Mg$_{2}$Pb$_{5}$Se$_{2}$Te$_{5}$ [R3m, #160] / SevenNet-0 (machine-learned potential) / cell volume per atom 40.3 Å³/atom
Ga$_{7}$P$_{3}$Bi$_{2}$Sb$_{2}$ [R3m, #160] / r²SCAN / ρ 5.702 g cm⁻³ / average nearest-neighbour interatomic distance 2.494 Å / a-axis length 4.176 Å / c-axis lattice parameter 71.89 Å / avg. NN distance at the Ga site (4 neighbors) 2.565 Å
V2Pd [P4/nmm], at 2 GPa / LDA / DOS near E$_{F}$ (about ±0.2 eV) 0.846 states/eV per atom
RbZnP [P63/mmc] / r²SCAN / formation energy from the elements -0.55 eV per atom
Zn$_{3}$S$_{2}$Se [R3m, #160], +3% isotropic strain within the (0001) plane / PBEsol on HSE06 bands + spin-orbit coupling / mean mobility of electrons over crystal directions at room temperature 426.7 cm²/(V s) / electron mobility μ$_{n}$ (avg. in strained plane, T = 300 K) 427.4 cm²/(V s) / electron drift mobility at room temperature, perpendicular to the strain plane 425.3 cm²/(V s) / direction-averaged hole drift mobility at room temperature 37.72 cm²/(V s) / in-plane averaged hole mobility μ$_{h}$ (strained plane, T = 300 K) 52.61 cm²/(V s) / 300 K hole mobility in the direction normal to the strained plane 7.950 cm²/(V s)
Nb$_{2}$Pb [I4/mmm, #139] / r2SCAN+SOC / DOS near E$_{F}$ (about ±0.2 eV) 0.411 states/eV per atom / average Fermi velocity 4.389 10⁵ m/s
TiTaNbRh [F-43m], on the lattice of TiTaMoRh / HSE06 / theoretical bandgap energy 0.00 eV
BaMo2O4 [Imma] / PBEsol / softest optical mode frequency at q = 0 (negative if unstable) -252.2 cm-1
Sb4Te4I3Cl [Cm] / PET-OMat-S+D3(BJ) (machine-learned potential) / cell volume per atom 34.5 Å³/atom
rock-salt MgS [Fm$\bar{3}$m, #225] / HSE06 / theoretical bandgap energy 3.82 eV
YSc$_{2}$N [R$\bar{3}$m, #166] / rev-vdW-DF2 / formation energy from the elements -0.98 eV per atom
HfAlSe [P4/nmm] / PBEsol / DOS near E$_{F}$ (about ±0.2 eV) 0.416 states/eV per atom / second-order elastic constant C$_{11}$ 141.5 GPa / second-order elastic constant C$_{12}$ 144.3 GPa / second-order elastic constant C$_{13}$ 59.77 GPa / second-order elastic constant C$_{33}$ 207.9 GPa / second-order elastic constant C$_{44}$ 67.02 GPa
Sc$_{8}$S$_{5}$O$_{7}$ [C2, #5] / GW (G₀W₀@r2SCAN) / theoretical min. direct gap 3.517 eV
Hg$_{2}$Zn$_{3}$S$_{2}$Te$_{3}$ [Imm2, #44], +2% [100] uniaxial strain / PET-MAD-S 1.6 (machine-learned potential) (remark: without LO-TO splitting) / ω$_{max}$(Γ) 267 cm-1
Ba$_{2}$Zn$_{4}$Bi$_{3}$P [C222, #21] / r²SCAN / softest optical mode frequency at q = 0 (negative if unstable) 41.17 cm-1
Ti$_{4}$RuAg [P4/mmm, #123] / PET-OMat-S (machine-learned potential) / formation energy from the elements -0.28 eV per atom